Simulation summary

OH-terminated SiO2(101) (α-cristobalite, single silanols, 4.9 OH nm⁻²), etch step (*O)3SnF + HF(g) + H2O(g) → (*O)2SnF2···*OH + H2O(g) (HF adding across the Sn-O back bond, with H2O as the proton's relay; Sn in place of the reacting Si atom), 1.63 nm² cell
functional: HSE06-D3(BJ)//r2SCAN+rVV10
remark: not checked against measurements
ΔE_ads of the co-adsorbed reactant pair (negative if favorable): -1.49 eV
ΔE_rxn with reactants and products at infinite separation: -0.71 eV
overall reaction energy at the best site identified (reactants and products both separated): -0.80 eV
ΔE (separated reactants → adsorbed products): -1.49 eV
desorption energy of the gas-phase product: 0.78 eV

surface-fluorinated rutile TiO2(110) with F coverages of 5.2 nm⁻² (terminal) and 5.2 nm⁻² (bridging), etch step *TiF + *O + HF(g) + HF(g) → *TiF-F + *O-H + HF(g) (HF splitting its H-F bond over TiF and O, with a second HF as the proton's relay), 1.15 nm² cell
functional: ωB97M-V//r2SCAN+rVV10
remark: not checked against measurements; sensitive to the slab's thickness; the surface is metastable, as it has a lower form
pre-reaction coadsorption energy of both molecules, negative when bound: -0.64 eV
ΔE (separated reactants → separated products): 0.74 eV
ΔE_rxn (separated reactants → adsorbed products, before desorption): 0.40 eV

Si(100)-(2×1), with one H on each dimer atom, etch step (*Si)2(*SiH)SnF + HF(g) + H2O(g) → (*Si)(*SiH)SnF2 + *SiH + H2O(g) (HF breaking the Sn-Si back bond, with H2O as the proton's relay; Sn in place of the reacting Si atom), 1.18 nm² cell
functional: rev-vdW-DF2//r2SCAN+rVV10
remark: not checked against measurements
pre-reaction coadsorption energy of both molecules, negative when bound: -1.05 eV
ΔE (separated reactants → separated products): -0.05 eV
ΔE_rxn (separated reactants → adsorbed products, before desorption): -0.52 eV
E_des of the gaseous product: 0.48 eV

Si0.5Ge0.5(100)(2×1) with two H per dimer (one on each atom), etch step (*Si)2(*SiH)Ge(OH) + H2O(g) + H2O(g) → (*Si)(*SiH)Ge(OH)2 + *SiH + H2O(g) (H2O breaking the Ge-Si back bond, with a second H2O as the proton's relay), at the Ge that starts bonded to O at 1.81, Si at 2.40, Si at 2.41 and Si at 2.46 Å, whose 2.41 Å bond breaks, 1.22 nm² cell
functional: r2SCAN+rVV10
remark: not checked against measurements; one random arrangement of the alloy
ΔE_ads of the co-adsorbed reactant pair (negative if favorable): -1.03 eV
ΔE_rxn with reactants and products at infinite separation: 0.27 eV
ΔE (separated reactants → adsorbed products): -0.23 eV
desorption energy of the gas-phase product: 0.51 eV

(2×1)-reconstructed Ge(100) surface with each dimer atom capped by a single H, etch step (*Ge)2(*GeH)GeF + HF(g) + NH3(g) → (*Ge)2GeF2 + *GeH2 + NH3(g) (HF breaking the Ge-Ge dimer bond, with NH3 as the proton's relay), 1.28 nm² cell
functional: HSE06-D3(BJ)//r2SCAN+rVV10
remark: not checked against measurements
ΔE_ads of the co-adsorbed reactant pair (negative if favorable): -1.00 eV
ΔE_rxn with reactants and products at infinite separation: -0.50 eV
ΔE (separated reactants → adsorbed products): -0.76 eV
desorption energy of the gas-phase product: 0.26 eV

β-Si3N4(0001) with 6.0 NH2 and 6.0 NH per nm², reaction N-MoF5* + NH3 + NH3 → N-MoF4(NH2)* + NH3·HF (co-reactant's ligand exchange; following N-H* + MoF6 → N-MoF5* + HF; the grafted Mo is bonded to one N of the surface; one surface proton has also moved), 1.50 nm² cell
functional: rev-vdW-DF2//r2SCAN+rVV10
remark: not checked against measurements
E_ads of both co-adsorbed molecules before reaction (negative if bound): -0.85 eV
ΔE_rxn from the separated reactants to the adsorbed products, prior to desorption: -0.34 eV

amorphous HfO2 with 6.7 F per nm², etch step *HfF4 + *O + HF(g) + H2O(g) → *HfF4-F + *O-H + H2O(g) (HF splitting its H-F bond over HfF4 and O, with H2O as the proton's relay), at a site where one Hf atom starts bonded to O at 1.96, O at 2.03, O at 2.03, F at 2.16, F at 2.18, F at 2.25, F at 2.43 Å, 1.19 nm² cell
functional: rev-vdW-DF2//r2SCAN+rVV10
remark: not checked against measurements; one patch of a glass that a learned potential made; one site of one small amorphous model; the surface is metastable, as it has a lower form
pre-reaction coadsorption energy of both molecules, negative when bound: -1.73 eV

GaN(0001), with three Cl for every four top Ga atoms, etch step *GaCl + *N + HF(g) + H2O(g) → *GaCl-F + *N-H + H2O(g) (HF splitting its H-F bond over GaCl and N, with H2O as the proton's relay), at a site where one N atom starts bonded to Ga at 1.93, Ga at 1.94, Ga at 1.95, Ga at 1.98 Å, 1.05 nm² cell
functional: ωB97M-V//r2SCAN+rVV10
remark: not checked against measurements; other bonds change too; the polar slab has an unscreened field
pre-reaction coadsorption energy of both molecules, negative when bound: -1.28 eV